Simulation summary

With HSE06 ΔSCF on r²SCAN+rVV10 geometries, we obtain for a Hf atom (bonded to 4 N, and to 2 O of the surface) of intact adsorbed Hf(NMe2)4 on hydroxylated m-HfO$_{2}$(001) slab with 7.6 bridge-bonded OH per nm² of surface (surface coverage 0.95 nm⁻²) (remark: its lab check passed, but had no case like this; its calibration, in a metal, may not carry over; at best metastable, as a reacted form is lower; less sure for a transition metal in a compound) a BE(Hf 4f7/2) relative to E$_{vac}$ of the surface prior to adsorption (single-line experimental calibration) of 20.85 eV.